crystal  symmetry  case  method  remark  substitution energy [eV]
CdI2-type stannic selenide  -  Zn incorporated on the Sn sublattice (ZnSn), 1 in every 9 substituted  PET-OMat-S (machine-learned potential)  doubtful: it includes the strain energy of another functional's geometry  1.36
Cs2PdSb2  C2/c, no. 15  Ag incorporated on the Pd sublattice (AgPd), 1 in every 6 substituted  MACE-MPA-0 (machine-learned potential)  -  0.86
chalcopyrite zinc tin diarsenide  -  Ni incorporated on the Sn sublattice (NiSn), 1 in every 8 substituted  r²SCAN+rVV10  doubtful  1.54
Sc4GaAl2N7  Cm, no. 8  Pb incorporated on the Sc sublattice (PbSc) (site 3 of 4), 1 in every 12 substituted  r2SCAN  -  8.43
CuAl2-type Ta2Ni  I4/mcm  In substituting for Ni, 1 in 8  HSE06  doubtful: it includes the strain energy of another functional's geometry  2.07
Cu2HgGeS2Te2  Fmm2  Zn substituting for Cu, 1 in 8  r²SCAN-L  doubtful: it includes the strain energy of another functional's geometry  -0.29
scheelite-type CaMoO4  I41/a  Sn substituting for Ca, 1 in 4  r2SCAN  -  5.54
La2Rh3ZnP4  P-4m2, no. 115  Mg incorporated on the Zn sublattice (MgZn), 1 in every 4 substituted  PBEsol  -  -0.43
AuSn4Sb3  Pmn21  In substituting for Sn (site 1 of 3), 1 in 16  MACE-MPA-0 (machine-learned potential)  -  -0.17
V13W3  Amm2, no. 38  Mo incorporated on the W sublattice (Mo_{W}) (next to 12 V and 2 W), 1 in every 6 substituted  PBEsol  -  -0.12
rock-salt CdS  Fm-3m  Ca substituting for Cd, 1 in 16  HSE06  doubtful: it includes the strain energy of another functional's geometry  -3.34
YCr4Cu3O12  Im-3  Mn substituting for Cr, 1 in 8  PBEsol  -  0.52
Ca2MgAu3Al4  C222, no. 21  Sn incorporated on the Al sublattice (SnAl) (site 3 of 3), 1 in every 12 substituted  HSE06  -  -0.24
Si6Ge5Sn  P-4m2, no. 115  As incorporated on the Ge sublattice (AsGe) (site 3 of 3), 1 in every 20 substituted  SevenNet-l3i5 (machine-learned potential)  -  0.16
La8P3NS3  R-3m, no. 166  As incorporated on the P sublattice (AsP), 1 in every 6 substituted  PBEsol  -  0.23
Hg3AsS4Br  P63mc  Au substituting for Hg, 1 in 12  vdW-DF-C09  doubtful: it includes the strain energy of another functional's geometry  1.91
OII-hafnium(IV) oxide  -  Ca incorporated on the Hf sublattice (CaHf), 1 in every 16 substituted  vdW-DF-cx  doubtful: it includes the strain energy of another functional's geometry  5.96
LiO  P42/mnm  K substituting for Li, 1 in 16  LDA  doubtful: it includes the strain energy of another functional's geometry  1.48
YHfGe  P4/nmm, no. 129  Zr incorporated on the Hf sublattice (ZrHf), 1 in every 8 substituted  PBEsol  -  -0.17
HfRh6Si4  P-6m2, no. 187  Co incorporated on the Rh sublattice (CoRh) (5-fold site), 1 in every 18 substituted  MACE-MPA-0 (machine-learned potential)  -  0.74
MgPt7  Fm-3m, no. 225  Cu incorporated on the Pt sublattice (CuPt) (next to 12 Pt), 1 in every 28 substituted  PBEsol  -  0.11
CsMnF4  P4/n, no. 85  Ni incorporated on the Mn sublattice (NiMn), 1 in every 4 substituted  r2SCAN  -  3.11
RhCr3S6  R-3, no. 148  Zn incorporated on the Cr sublattice (ZnCr) (site 2 of 2), 1 in every 9 substituted  HSE06  -  2.43
InAlAsSb  R3m, no. 160  Sn incorporated on the Sb sublattice (SnSb) (next to 1 Al and 3 In), 1 in every 8 substituted  r2SCAN  -  0.78